Simulation summary

According to ωB97M-V//ωB97X-D3(BJ), the gas-phase ion-pair formation e⁻ + NbCl4(NHtBu) → NbCl3(NHtBu)⁺ + Cl⁻ + e⁻ (remark: not checked against measurements) has a thermochemical threshold at 0 K of 6.38 eV.
According to rev-vdW-DF2, an ordered monolayer of the amine C12H27N (R-NH2 → RNH2*, R = dodecyl) on pristine NiAl(110) (3.46 molecules per nm², 2 per cell) has a number of gauche defects in the chains of 0 per cell, a mean count of surface attachment bonds of 1 per molecule and a mean N_ads–Al_surf bond length of 2.13 Å.
According to PBE0-D3(BJ) on r²SCAN+rVV10 geometries, the reaction Si-O + HBr → Si-Br + H-O of one molecule with one Si-O bond in amorphous Si4O5N2 network (at one 1.61 Å bond picked as typical, with the attacked Si bonded to 3 O and 1 N, and the leaving O to 2 Si at an angle of 149° to the bond) (remark: not checked against measurements; a learned potential made the glass) has an insertion energy of the intact molecule from the gas phase to a site beside the bond in the empty glass of 1.39 eV.
At the transition-state theory with Eckart tunneling on ωB97M-V//ωB97X-D3(BJ) level, PtCl2(CO)2 + H2S → PtH(SH)Cl2(CO)2 (gas phase, oxidative addition) (remark: this method missed its lab check on rates; may be far slower at low pressure) shows a log10 of the reaction efficiency k/k_coll at 100 °C in the high-pressure limit of -26.5, a log10 of the reaction efficiency k/k_coll at 200 °C in the high-pressure limit of -21.8, a log10 of the reaction efficiency k/k_coll at 300 °C in the high-pressure limit of -18.7 and a log10 of the reaction efficiency k/k_coll at 400 °C in the high-pressure limit of -16.5.
According to PBEsol, the band of the Hf-O stretch of O bonded to Hf and Si (mixed with the Si-O stretch of O bonded to Hf and Si; one mode per cell) at the reacting site after the step Hf-O-H* + SiMe3(NMe2) → Hf-O-SiMe3* + HNMe2 (earlier: HfCl4 binds at O-H and loses Cl as HCl, then H2O replaces the grafted group's Cl with OH, releasing HCl (three times)) on OH-terminated α-cristobalite SiO2(101) with 4.9 single Si-OH groups per nm² (1.6 nm² cell) (remark: not checked against measurements; another conformer than in r2SCAN+rVV10; a dipole slope is far from the other methods'; the product may have lower forms) has an infrared intensity per cell for polarization perpendicular to the surface of 25 km/mol.
At the harmonic transition-state theory on optB88-vdW//rev-vdW-DF2 level, the reaction Ni(iPr-dad)* → Ni* + iPr-dad* on Ni/Si-terminated NiSi(111) (iPr-dad: 1,4-diisopropyl-1,4-diazabutadiene) (remark: the same calculation in rev-vdW-DF2 missed its lab check on barriers; the saddle has no imaginary mode on a rigid slab) shows a decadic logarithm of the forward rate coefficient in s⁻¹ at 200 °C of 2.5, a decadic logarithm of the forward rate coefficient in s⁻¹ at 300 °C of 4.2 and a decadic logarithm of the forward rate coefficient in s⁻¹ at 400 °C of 5.4.
At the harmonic transition-state theory on RPBE//rev-vdW-DF2 level, SiHCl3(ads) → SiHCl2(ads) + Cl(ads) on Si-terminated NiSi2(111), CH2CHCH2-precovered at 5.2 nm⁻² (1.15 nm² cell) (remark: the surface itself rearranges; the layer has a lower arrangement that the search missed; the search may have missed a lower arrangement of the layer; the barrier may be too low, as DFT didn't follow the whole path; the reactant is unbound in this method, so this means little) shows a decadic logarithm of the forward rate coefficient in s⁻¹ at 200 °C of -18.8, a decadic logarithm of the forward rate coefficient in s⁻¹ at 300 °C of -13.3 and a decadic logarithm of the forward rate coefficient in s⁻¹ at 400 °C of -9.4.
At the r²SCAN+rVV10 level, an Al atom (bonded to O and 2 C, and to N of the surface) of intact adsorbed AlMe2(OiPr) on clean GaN(10-10) surface (coverage 1.01 per nm²) (remark: at best metastable, as a reacted form is lower) shows an Al-O bond distance of 1.86 Å, an Al-C bond distance of 1.97 Å, an Al–N(surf) bond length of 1.93 Å and a z − z(top heavy atom of the adsorbate-free surface) of 1.9 Å.
At the r²SCAN level, an O atom (bonded to 3 Ga at 1.91 to 2.03 Å) in amorphous Ga2O3 (defect-free, quenched sample 7) (remark: such values missed their lab check; a learned potential made the glass) shows a NQCC C_Q for ¹⁷O of 3.20 MHz and an EFG asymmetry parameter η of 0.47.
At the r²SCAN+rVV10 level, the etch step *RuF4 + *F → RuF5(g) (the Ru is an adatom, and takes F from the terrace) on Ru(10-10) with a terrace F coverage of 4.4 nm⁻² (0.92 nm² cell) (remark: its electronic state is in doubt; other bonds change too; r2SCAN+rVV10's magnetism here may be an artefact) shows a ruthenium-fluorine distance in the transition-state geometry, for the bond that forms of 2.74 Å, a r(Ru-F) at the TS, bond broken of 3.86 Å and a lower bound on the imaginary frequency of the transition state of 172 cm-1.
At the r²SCAN ΔSCF on r²SCAN+rVV10 geometries level, a surface Hf atom (bonded to 3 O and 4 F, and to C of the adsorbate; 2.2 Å below the adsorbate-free surface's top heavy atom) beside intact adsorbed AlEt3 on surface-fluorinated (-111)-oriented monoclinic HfO2 (fluorine areal density 18.3 nm⁻²) (coverage 0.76 per nm²) (remark: its lab check passed, but had no case like this; the surface is metastable, as it has a lower form; partly dissociated, with a bond stretched by over 18%; a bond of the surface opens; less sure, as electrons probably drifted into a level that the hole pulls down; less sure for a transition metal in a compound) shows a Hf 4f7/2 core-level shift with respect to the substrate line of 0.48 eV and a final-state component of the Hf 4f7/2 CLS (referenced to the substrate line) of -0.02 eV.
According to RPBE//rev-vdW-DF2, the reaction CoCl2* → CoCl* + Cl* on Si-terminated CoSi2(111) precovered with 9.0 Cl per nm² (1.12 nm² cell) (remark: the surface itself rearranges; the layer rearranges into a higher form than its reference, and a lower one may exist; the saddle has no imaginary mode on a rigid slab; may include a further rebuilding of the surface; the saddle is mainly another motion than the bond's breaking) has a transition-state energy relative to the separately adsorbed products of 0.74 eV.
According to rev-vdW-DF2 on r²SCAN+rVV10 geometries, the reaction S-S + H2 → S-H + H-S of one molecule with one S-S bond in amorphous GeS2 network (at one 2.06 Å bond picked for a low transition state, for a low product and as typical, with the attacked S bonded to 1 S and 1 Ge, and the leaving S to 1 S and 1 Ge at an angle of 101° to the bond) (remark: barely checked against measurements; a learned potential made the glass; other bonds change too; probably about 0.2 eV too low, to judge by coupled cluster on molecules) has a ΔE‡ (relative to the separated gas molecule and glass) of 1.90 eV and a barrier to reaction from the molecule's energetically most favourable state beside the bond of 1.99 eV.
According to r²SCAN, an O atom (bonded to 1 Ga and 2 Zn; to 1 Ga and 3 Zn without the defect; 2.91 Å from the defect) at an O vacancy holding one H (charge -1; as H on metal; the missing O was bonded to 2 Ga and 1 Zn; nearest metals Zn at 1.8 Å, Ga at 1.9 Å, Ga at 2.1 Å, Zn at 2.7 Å and Ga at 3.4 Å) in amorphous Ga-Zn oxide (Ga:Zn = 1:2) (remark: such values missed their lab check; a learned potential made the glass; metals trap two of the electrons, and in HSE06 such forms are almost never as stable as charge +1; the sign means little, as η is near 1) has a NQCC C_Q for ¹⁷O of 3.29 MHz and an EFG asymmetry parameter η of 1.
At the binary-encounter-Bethe (BEB) theory on G0W0 levels//ωB97X-D3(BJ) level, gaseous SnH2Et (name: ethyldihydridotin) (remark: not checked against measurements) shows a total EI cross section (50 eV) of 11.4 Å², a total EI cross section (70 eV) of 11.5 Å², a total EI cross section (100 eV) of 10.7 Å², a total EI cross section (200 eV) of 8.02 Å², a total EI cross section (500 eV) of 4.49 Å² and a total EI cross section (1000 eV) of 2.67 Å².
According to r²SCAN on r²SCAN+rVV10 geometries, the reaction Si-O + CH3OH → Si-OCH3 + H-O of one molecule with one Si-O bond in SiO2 glass with six Si atoms per OH group (represented by Si36O75H6) (at one 1.62 Å bond picked as typical, with the attacked Si bonded to 4 O, and the leaving O to 2 Si at an angle of 128° to the bond) (remark: not checked against measurements; the glass is a bond-switching model) has an insertion energy of the intact molecule from the gas phase to a site beside the bond in the empty glass of 0.22 eV.
According to HSE06, Al-site Fe (Fe(Al)) in AlN (charge 0, spin 5/2, about C3v symmetry, nucleus: N with 3 Al at 1.88 to 1.89 Å and 1 Fe at 1.95 Å, 1.95 Å from the atom with the most spin, mean of 3 alike) has an atomic p spin population ρ_p (PAW sphere) of 0.104 electrons.
At the r²SCAN level, P(i) diffusion in hexagonal TaN [P-62m] (at rest P takes a site of N and pushes that atom out, at the highest saddle for diffusion along [001], P next to 5 Ta and 5 N, host N displaced off the lattice sites) (remark: rough, from a coarse k-mesh) shows an Ω_rel of 21.8 Å^3.
At the r²SCAN+rVV10 with HSE06 band edges level, Mg-site Ru (Ru(Mg)) in cubic ordered Mg0.75Cd0.25Te [P-43m] (an ordered alloy) (remark: such peaks were too low in GaN) shows a PL band maximum ħω_max for radiative capture of a VBM hole in charge state -1 of 1.64 eV.
At the ωB97X-D3(BJ) level, the transition state of the gas-phase silylation Ir(Me-amd)(CO)2 + Si2H6 → Ir(SiH3)(CO)2 + SiH3N(C(CH3)(NCH3))(CH3) (singlet path, step 1 of 2; Me-amd: N,N'-dimethylacetamidinate) shows a d(Si–N) for the bond formed by the reaction of 2.88 Å and a Mayer bond order of the new Si–N bond made by the reaction of 0.02.
At the PBEsol level, Si self-diffusion along the Σ11 (113)[1-10] symmetric tilt grain boundary in diamond-cubic Si (charge 0) (remark: not checked against measurements; not relaxed in its magnetic state) shows a Si vacancy formation energy of 2.95 eV.
According to HSE06, an O vacancy in amorphous Al-Sn-Zn oxide (Al:Sn:Zn = 1:2:4) (mean over sites) (remark: a learned potential made the glass; not checked against measurements; in r2SCAN it would probably ionise first at most sites; a larger cell would probably lower r2SCAN's barrier at some sites) has a lowest one-hop vacancy diffusion barrier, q = 0 of 1.48 eV.
According to r²SCAN ΔSCF, an In atom (neighbours O at 2.07, 2.13, 2.13, 2.14 and 2.27 Å; nearest metal Ga at 3.04 Å) in a-InGaO (In:Ga = 1:2) (defect-free, quenched sample 7) (remark: not checked against measurements; a learned potential made the glass) has a core-electron binding energy shift ΔCEBE of In 3d from the In mean in the defect-free film of -0.12 eV.
At the r²SCAN on r²SCAN+rVV10 geometries level, a C atom (in C2H5; bonded to 2 H and C, and to Si of the surface) of reacted ZnEt2 (split into C2H5Zn (on Ge and O) and C2H5 (on Si)) on Si0.5Ge0.5(100) with OH and H coadsorbed at the Si and Ge sites, respectively, of every dimer, on alternate sides of the row (coverage 0.82 per nm²) (remark: one random arrangement of the alloy; other products may be lower) shows a Bader effective charge of carbon in the ground state of -0.66 e, a Bader charge on core-ionised C, counting the hole's positive charge of -1.37 e and a change in adsorbate Bader electron population from the ground state to the core-hole state (overestimates electron transfer) of 0.25.
According to r²SCAN, Si_Ga near the interface of the Si3N4-capped polar faces of Al0.25Ga0.75N (5.8 Å into the Al0.25Ga0.75N from interface 1, the metal face, (0001), of Al0.25Ga0.75N against Si3N4, at a site bonded to 4 N) (remark: one site in one model; shallow levels aren't counted) has a thermodynamically stable charge state for all Fermi levels in the Al0.25Ga0.75N gap of 1 e.
According to HISS, (V_N + H) near the interface of GaN(1-100) with overlying SiO2 (0.5 Å into the GaN from interface 1) (remark: one site in one model; the passivant doesn't stay bonded at the defect; includes a wider rearrangement of the stack; the same calculation in HSE06 missed its lab check) has a thermodynamic charge transition level ε(-1/-2) referenced to the GaN valence band maximum of 4.00 eV.
At the ωB97X-D3(BJ) level, the product complex of the gas-phase ligand exchange Ir(acac)(cod) + TiCl4 → Ir(cod)Cl + Ti(acac)Cl3 (singlet; acac: acetylacetonate, cod: 1,5-cyclooctadiene) shows a ΔS(298 K, 1 bar) relative to separated reactants of -180.4 J/(mol K), a r(Ir–Cl) for the extra bond linking the two reactants of 2.40 Å, an Ir–Cl Mayer BO (additional inter-reactant bond) of 0.44 and a net Hirshfeld charge on the first reactant moiety of 0.18 e.
According to r²SCAN, a defect pair of O-site N and Hf-site Sr (N(O)–Sr(Hf)) in ordered Hf0.5Zr0.5O2 [Pc] (polar orthorhombic phase, Hf and Zr in alternate (001) planes, charge -1, on the O site with 2 Hf at 2.12 to 2.24 Å and 2 Zr at 2.15 to 2.26 Å) (remark: such values missed their lab check, which had only other elements; the frozen core may make Hf's shifts 10 to 20% too large) has an initial-state Hf 4f core-level binding energy shift relative to the pristine crystal for an atom 2.6 Å from the defect center of -0.42 eV.
According to G0W0@ωB97X-D3(BJ)//ωB97X-D3(BJ), gaseous CF3OCF=CF2 (name: perfluoro(methyl vinyl ether)) (remark: not checked against measurements) has an electron binding energy of occupied level 16, numbered downward from the highest with degenerate levels taken together of 35.0 eV, an electron binding energy of occupied level 17, numbered downward from the highest with degenerate levels taken together of 39.3 eV and an electron binding energy of occupied level 19, numbered downward from the highest with degenerate levels taken together of 40.9 eV.
According to r²SCAN+rVV10 on rescaled rev-vdW-DF2 geometries, the In_Ti defect 5.1 Å beneath the Si/Ti-terminated (0001) surface of Ti5Si3 (remark: the same calculation in rev-vdW-DF2 missed its lab check on pure metals; the slab may have a lower magnetic state) has a substitutional impurity formation energy (μ_In set by gaseous InH3 minus 3/2 H2, μ_Ti by bulk solid Ti) of -0.15 eV.
At the RPBE//rev-vdW-DF2 level, dissociation of adsorbed ZrBr4 into ZrBr3* and Br* on Al-terminated ZrAl3(110) (D0₂₃ structure) (remark: this method puts whole depositions too far uphill) shows a reaction energy E_rxn, non-interacting separate adsorbates of 0.18 eV.
At the TASK on r²SCAN geometries level, bismuth-doped GaSb (F-43m) with a dopant concentration of 5.5×10²⁰ atoms/cm³ (3.12% of the antimony replaced) (periodic array of neutral dopants, at the undoped r2SCAN+rVV10 lattice, no spin-orbit coupling) (remark: the same calculation in HSE06 missed its lab check) shows a computed energy gap change due to doping, between the band edges of host character of -0.047 eV.